{"compound": "PoGa2Se4", "space_group": "I4/m", "method": "GGA-PBEsol", "Debye temperature ΘD from the average sound velocity [K]": 200.3}
{"compound": "Zn3Mg3SiO8", "space_group": "C2/m, #12", "method": "GGA-PBEsol", "Debye temperature ΘD from the average sound velocity [K]": 652.0}
{"compound": "InLuOSe2", "space_group": "P4/nmm, #129", "method": "GGA-PBEsol", "Debye temperature ΘD from the average sound velocity [K]": 251.1}
{"compound": "CdSb2", "space_group": "P43212, #96", "method": "HSE", "Debye temperature ΘD from the average sound velocity [K]": 181.5}
{"compound": "Rb2CsI3", "space_group": "P-3m1, #164", "method": "GGA-PBEsol", "Debye temperature ΘD from the average sound velocity [K]": 103.7}
{"compound": "NbHf3CN3", "space_group": "Pmmm, #47", "method": "GGA-PBEsol", "Debye temperature ΘD from the average sound velocity [K]": 559.1}
{"compound": "YNi2Ge", "space_group": "R-3m", "method": "HSE", "Debye temperature ΘD from the average sound velocity [K]": 329.1}
{"compound": "NiIr2Ta", "space_group": "P4/mmm, #123", "method": "GGA-PBEsol", "Debye temperature ΘD from the average sound velocity [K]": 402.9}